DFT results

r²SCAN+rVV10 gives the reaction Cl* + H* → HCl(g) (recombinative desorption) at two neighbouring atoms of a step's edge (Ge-Cl and Ge-H) on otherwise H-saturated Si(001)(2×1) containing SB steps without rebonding (4.73 nm² slab cell) (remark: this method missed its lab check on barriers; a spin crossing wasn't calculated; a state with two lone dangling bonds may have a lower, spin-polarized form; its electronic state is in doubt; the saddle may be that of another motion) an overall activation energy, largest rise from any state to a later one, with desorption included of 2.40 eV. rev-vdW-DF2//r²SCAN+rVV10 gives the etch step *Hf + *NH2 + HF(g) → *Hf-F + NH3(g) (HF turning NH2 into NH3) on aminated m-HfO2(001) (3.8 bridging NH2/nm², 3.8 bridging OH/nm²) (lateral cell area of 1.06 nm²) (remark: not checked against measurements; a better way to the gas may need less; no saddle was found; the barrier from the intact adsorbed state is unknown; the surface is metastable, as it has a lower form) an overall energy barrier, desorption included (largest energy rise from any state to any later state) of 1.07 eV. rev-vdW-DF2//r²SCAN+rVV10 predicts that the etch step *MoF4 + *F → MoF5(g) (the Mo is an adatom, and takes F from the terrace) on (110) surface of molybdenum carrying 0.9 F per nm² on the terrace (lateral cell area of 1.12 nm²) (remark: not checked against measurements; the open-shell product is less sure) has an overall energy barrier, desorption included (largest energy rise from any state to any later state) of 4.65 eV. rev-vdW-DF2 predicts that outward diffusion of H at the Rh(111) surface (the most weakly bound atom of an adsorbed layer of 10.6 H atoms/nm² (6 per cell), with the others left on the surface, from its most stable site up to 2.15 Å deep to that on the surface) (remark: not checked against measurements) has an overall activation barrier Ea (not ZPE-corrected) of 0.13 eV, a zero-point energy (ZPE) contribution to the activation barrier of 0.06 eV and a pre-exponential factor at 300 °C of 7.5e+12 s⁻¹.